Calculated properties

AlGaInP3 (No. 156), (10-10) in-plane biaxial strain of +2%, no out-of-plane cell relaxation by GGA-PBEsol -> calculated lowest direct bandgap 0.942 eV
Ba2O6TiZr (No. 25) by HSE -> calculated lowest direct bandgap 4.282 eV
GeSi3Ti3Zr (No. 6) by PET-OMAD-S (machine-learned potential) -> isotropic shear modulus μ (Hill approximation) 87.75 GPa, Hill Young's modulus EH 217.2 GPa
zirconium(IV) oxide (No. 29) by RPBE (remark: doubtful: it includes the strain energy of another functional's geometry) -> energy difference ΔE with respect to the fluorite structure -59.45 meV/atom